1. O_i defect in amorphous In-Ga-Zn oxide, cation ratio In:Ga:Zn = 1:1:2, at a site where it rests at charge 0 as a peroxide ion, with O bonded to In at 2.17 Å, Zn at 2.25 Å, In at 2.31 Å, and O bonded to Zn at 1.95 Å, In at 2.12 Å: DD-PBE0 (remark: a learned potential made the glass; not checked against measurements, and a related check on crystals missed; a single hole may be bound too weakly; one site in one model) transition level below conduction band (0/-1) 1.27 eV, transition level below conduction band (-1/-2) 1.98 eV, transition level above valence band (0/-1) 2.18 eV, transition level above valence band (-1/-2) 1.47 eV
2. oxygen vacancy in amorphous In–Ga–Zn–O (In:Ga:Zn = 4:2:3), 1 In, 1 Ga and 1 Zn in the first coordination shell of the O site, averaged over 4 sites: HSE (remark: a learned potential made the glass; not checked against measurements; the RPA puts such levels lower in energy; leaves out sites that trap nothing; some of its traps are shallow in r2SCAN, and may ionise in a larger cell) transition level below conduction band (+2/0) 0.09 eV
3. F_O defect in a-Ga-Zn-O (Ga/Zn = 1/2), mean across sites: r²SCAN (remark: a learned potential made the glass; not checked against measurements; some of its traps are shallow in r2SCAN, and may ionise in a larger cell) transition level below conduction band (+1/-1) -0.59 eV
4. trigonal tellurium, Ni_i center: HSE (remark: an unsure finite-size correction; a lower state may be missing; spin-orbit coupling matters here, and is left out; less sure for a partly filled d or f shell; this method missed its lab check) transition level below conduction band (+1/0) 0.11 eV
5. H interstitial in amorphous In-Sn-O (In:Sn = 5:1), sample #6, 155 atoms: HSE (remark: a learned potential made the glass; not checked against measurements; the RPA puts such levels lower in energy) transition level below conduction band (+1/-1, between each charge's most stable site, counting only the hydride at -1) -1.56 eV, transition level below conduction band (+1/-1, between each charge's most stable site) -1.35 eV
6. Cl_O in low-density a-InGaZnO4 (5.53 g/cm³), at the oxygen site with four indium nearest neighbours at 2.14, 2.18, 2.25 and 2.26 Å prior to defect formation: DD-PBE0 (remark: a learned potential made the glass; not checked against measurements; one site in one model; one of its charges may have a lower form; the ion has left its site, so it's more like an interstitial near a neutral vacancy) transition level below conduction band (+1/-1) -0.16 eV
7. rhombohedral molybdenum disulfide, Ru_i center: DD-RSH-CAM (remark: a lower state may be missing; less sure for a partly filled d or f shell; a charge may not be stable; this method missed its lab check) transition level below conduction band (0/-1) 0.17 eV
8. H_i defect in amorphous In-Ga-Sn oxide, cation ratio In:Ga:Sn = 4:1:1, sample-averaged: DD-PBE0 (remark: a learned potential made the glass; not checked against measurements) transition level below conduction band (+1/-1, between each charge's most stable site, counting only the hydride at -1) -1.01 eV
9. A-type lanthanum oxide, Ti_La center: HSE (remark: less sure for a partly filled d or f shell; r2SCAN misplaces the host's 4f levels; a charge may not be stable; the host's gap may be too narrow; this method missed its lab check) transition level below conduction band (-2/-4) 0.08 eV
10. self-trapped holes (a peroxide at charge +2) in amorphous Ga-Zn oxide (Ga:Zn = 1:1), on atoms up to a few Å from a valence-band-edge O atom initially bound to Ga at 1.85 Å and to Zn at 1.92 and 2.04 Å: r²SCAN (remark: a learned potential made the glass; not checked against measurements, and a related check on crystals missed; one site in one model) transition level below conduction band (+2/0) 1.84 eV, transition level above valence band (+2/0) 0.05 eV
11. interstitial H in amorphous In-Sn oxide (In:Sn = 9:1), mean over samples: DD-PBE0 (remark: a learned potential made the glass; not checked against measurements; some of its traps are shallow in r2SCAN, and may ionise in a larger cell) transition level below conduction band (+1/-1, between each charge's most stable site) -0.88 eV
12. missing oxygen atom in amorphous Ga-Zn oxide with an Ga-to-Zn atomic ratio of 1:5, mean across sites: HSE (remark: a learned potential made the glass; not checked against measurements; the RPA puts such levels lower in energy) transition level below conduction band (+2/0) 0.31 eV, transition level below conduction band (+2/0, after any downhill hop at each charge) 0.14 eV
13. missing oxygen atom in amorphous Sn-Zn oxide with an Sn-to-Zn atomic ratio of 1:2, mean across sites: DD-PBE0 (remark: a learned potential made the glass; not checked against measurements; some of its traps are shallow in r2SCAN, and may ionise in a larger cell) transition level below conduction band (+2/0) 0.38 eV, transition level below conduction band (+2/0, after any downhill hop at each charge) 0.29 eV, transition level below conduction band (+2/0, with both charges kept at one site) 0.55 eV
14. N_O defect in a-Ga-Zn-O (Ga/Zn = 5/1), substitution at O sites coordinated to 2 Ga and 1 Zn, mean of 4 sites: HSE (remark: a learned potential made the glass; not checked against measurements, and a related check on crystals missed; a single hole may be bound too weakly) transition level below conduction band (+1/0) 1.63 eV, transition level below conduction band (0/-1) 1.54 eV, transition level above valence band (+1/0) 1.84 eV, transition level above valence band (0/-1) 1.93 eV
15. oxygen vacancy in amorphous In–Ga–Mg–O (In:Ga:Mg = 1:1:1), O coordination 3 In + 1 Mg, mean of 4 sites: HSE (remark: a learned potential made the glass; not checked against measurements; the RPA puts such levels lower in energy; at some sites another trap is over 1 eV lower) transition level below conduction band (+2/0) 0.34 eV, transition level below conduction band (+2/0, after any downhill hop at each charge) 0.36 eV, transition level below conduction band (+2/0, with both charges kept at one site) 0.42 eV
16. interstitial O in amorphous In-Ga-Zn oxide (In:Ga:Zn = 10:1:1), at a site where it rests at charge 0 as a peroxide ion, with O bonded to Ga at 1.86 Å, In at 2.40 Å, and O bonded to Zn at 2.19 Å, In at 2.20 Å, In at 2.22 Å: HSE (remark: a learned potential made the glass; not checked against measurements, and a related check on crystals missed; a single hole may be bound too weakly; one site in one model; a lower form exists) transition level below conduction band (-1/-2) 0.75 eV, transition level above valence band (-1/-2) 1.48 eV